Computed values

[PBEsol] Ti₂TaO₆(001) slab (No. 136), 17.9 Å thick: surface energy = 1.2 J/m²
[HSE06] Cu₂LaSb₂ (No. 67), Pb on the Sb site (Pb_Sb) (5-fold site), substituted fraction x = 1/12 (remark: doubtful: it includes the strain energy of another functional's geometry): substitution energy = 0.7 eV
[r²SCAN] BNbO₄ (No. 216), N on the O site (N_O), substituted fraction x = 1/16: lattice constant a = 7.603 Å, mean distance from the doped site to its nearest neighbour = 1.503 Å, change in volume per atom = 0.219 %
[SevenNet-l3i5 (machine-learned potential)] Ga₂Ni₂YMg(112̄0) slab (No. 164), 4.2 Å thick: surface energy = 0.9 J/m²
[r2SCAN+D3(BJ)] Cu₉Ca₂Sr(100) slab (No. 12), 12.6 Å thick: work function = 3.3 eV
[PBEsol] TaVCrCo (I4/mmm): volume = 13 Å³ per atom
[PBEsol+DMFT] bcc Fe (Im-3m), (110) surface, 9.9 Å film: largest lasting moment of a d shell in the paramagnet = 2.159 μB, largest instantaneous moment of a d shell = 2.562 μB
[PBEsol] GaFeIn (No. 63): magnetic moment = 0.1 μB per atom